Computed values

Crystal  Symmetry  System  Functional  Remark  Result
IrNiSi4  R-3m, rhombohedral  at 2 GPa  r2SCAN+rVV10  -  DOS within ~0.2 eV of EF 0.182 states/eV per atom
vanadium ditelluride  -  2D slab  GGA-PBEsol  doubtful  DOS within ~0.2 eV of EF 0.674 states/eV per atom; largest local magnetic moment (spin contribution) 0.625 μ_B
Al4AuCu  I422, tetragonal  -1% uniaxial strain along [001]  GGA-PBEsol  -  DOS within ~0.2 eV of EF 0.333 states/eV per atom; ΔE vs. the undeformed cell 0.898 meV/atom; uniaxial tensile stress (negative in compression) -1.817 GPa
fcc platinum  -  -  rSCAN  -  DOS within ~0.2 eV of EF 1.769 states/eV per atom; avg. Fermi velocity vF 4.187 10⁵ m/s
moncheite (platinum ditelluride)  -  -  DFT-LDA  -  DOS within ~0.2 eV of EF 0.410 states/eV per atom
InTi  P4/mmm, tetragonal  -  WC  -  DOS within ~0.2 eV of EF 0.787 states/eV per atom; avg. Fermi velocity vF 3.718 10⁵ m/s
D022-Ga3Ti  -  -  MS2  -  DOS within ~0.2 eV of EF 0.340 states/eV per atom; avg. Fermi velocity vF 5.886 10⁵ m/s
NbSe4W  -  2D slab, +1% biaxial strain in its plane  vdW-DF  -  DOS within ~0.2 eV of EF 0.541 states/eV per atom
NbPtSe2Te2  P2/m  -  PBE+D3(BJ)  -  DOS within ~0.2 eV of EF 0.726 states/eV per atom
AuBiInPd  F-43m, cubic  -  RPBE  -  DOS within ~0.2 eV of EF 0.842 states/eV per atom; avg. Fermi velocity vF 5.112 10⁵ m/s
BiLiO6Pb2  P4/mmm, tetragonal  -  DFT-LDA  doubtful  DOS within ~0.2 eV of EF 0.092 states/eV per atom
C2HfTa  R-3m, rhombohedral  -  WC  -  DOS within ~0.2 eV of EF 0.280 states/eV per atom; avg. Fermi velocity vF 7.484 10⁵ m/s